ruthenium metal (Ru) [P63/mmc, #194], Co impurity on the (0001) surface, unreconstructed, with the A step (close-packed, with a square microfacet), on the vicinal (01-19) surface with terraces 10.5 Å wide on average, between A and B steps in turn, one Co per 8.1 Å of step, with Co as an adatom on the terrace, in an hcp hollow | DFT-PBEsol | z − z(unrelaxed terrace): 1.63 angstrom | shortest Co-Ru interatomic distance: 2.31 angstrom
iridium (Ir) [Fm-3m, #225], In impurity on the (111) surface, unreconstructed, with the B step (close-packed, with a triangular microfacet), on the vicinal (332) surface with terraces 12.5 Å wide, one In per 8.1 Å of step, with In as an adatom on the terrace, in an hcp hollow | DFT-PBEsol | z − z(unrelaxed terrace): 2.20 angstrom | shortest In-Ir interatomic distance: 2.77 angstrom
titanium mononitride (TiN) [Fm-3m, #225], adsorbed C* on the (100) facet, unreconstructed, with the step along [010], on the vicinal (501) surface with terraces 10.5 Å wide, one C per 8.4 Å of step, with C in the terrace's middle, bonded to 1 N of the terrace | DFT-PBEsol | height over the unrelaxed terrace surface, the lower of the 2 distinct values: 1.12 angstrom | maximum of the 2 distinct heights above the unrelaxed terrace: 1.15 angstrom | shortest C-N interatomic distance: 1.32 angstrom